Simulation summary

Q: What does PBE give for KFeS2 (I-4m2)?
A: The net magnetic moment μ is 0.0 μB per atom.

Q: What does r2SCAN give for U6Be2Al (P6/mmm, hexagonal)?
A: The incompressibility is 154 GPa.

Q: What does r²SCAN+U give for Cs4NiO2Br3 (P-1, triclinic)?
A: The calculated direct gap E_g^dir is 1.97 eV.

In the lab, PbZrF6 (Cmme) shows a density of 5.9 g/cm³.
Task: estimate the r2SCAN result for PbZrF6 (Cmme).
Answer: density 6.07 g/cm3, signed distance to the hull of all other phases (positive above) -17 meV/atom and cohesive energy per atom 5.25 eV/atom